Within PBE, K4CrPtF12 (space group R-3m, No. 166) is found to have a formation energy per atom of -2.45 eV atom⁻¹.

BiRuO3 (space group R3c, No. 161) was studied in LAK (remark: doubtful: it includes the strain energy of another functional's geometry), where its formation energy per atom equals -1.17 eV atom⁻¹.

HfWO5 (space group Pmn21, No. 31) was studied in LAK (remark: doubtful: it includes the strain energy of another functional's geometry), where its formation energy per atom equals -2.93 eV atom⁻¹.

TiVMoC2 (space group R3m, No. 160) was studied in PET-OMAD-S (machine-learned potential), where its formation energy per atom equals -0.55 eV atom⁻¹.

titanium(IV) oxide (TiO2) (space group P3221, No. 154) was studied in MS2 (remark: doubtful: it includes the strain energy of another functional's geometry), where its formation energy per atom equals -3.08 eV atom⁻¹. When TiO2 (phase not stated) is measured, the formation enthalpy is -218 kcal/mol (291 K, crystalline).

Cu3S2Se (space group P-6m2, No. 187) was studied in PBEsol, where its formation energy per atom equals -0.20 eV atom⁻¹.

CsCdFeF6 (space group Imma) was studied in PBE+U, where its formation energy per atom equals -2.75 eV atom⁻¹.

A freestanding sheet of MgMnBr4 was studied in PBEsol, where its formation energy per atom equals -1.26 eV atom⁻¹.

Within revPBE, Nb3WCo12 (space group P4/mmm, No. 123) (remark: doubtful: it includes the strain energy of another functional's geometry) is found to have a formation energy per atom of -0.13 eV atom⁻¹.

dolomite-type MnB2SnO6 was studied in PBE+U, where its formation energy per atom equals -2.50 eV atom⁻¹.

bismuth monoselenide (BiSe) (space group P63/mmc, No. 194) was studied in PET-OMAD-S (machine-learned potential) (remark: doubtful: it includes the strain energy of another functional's geometry), where its formation energy per atom equals -0.17 eV atom⁻¹. In the lab, BiSe (P-3m1) shows a formation enthalpy of -48.1 kJ/mol (298.15 K, direct synthesis calorimetry).

TaNbMo2P4 (space group Pmm2, No. 25) was studied in PBE, where its formation energy per atom equals -0.82 eV atom⁻¹.

yttrium dicarbide (YC2) (space group I4/mmm, No. 139) was studied in PBE, where its formation energy per atom equals 1.51 eV atom⁻¹. Experiment gives YC2 (tetragonal, I4/mmm) a formation enthalpy of -0.3904 eV/atom (298 K).

LaYTa2O8 (space group C2, No. 5) was studied in PBE, where its formation energy per atom equals -3.26 eV atom⁻¹.

rutile-type tantalum(IV) oxide was studied in r2SCAN, where its formation energy per atom equals -2.83 eV atom⁻¹.

Within r2SCAN+D3(BJ), InGa3S4 (space group P3m1) is found to have a formation energy per atom of -0.79 eV atom⁻¹.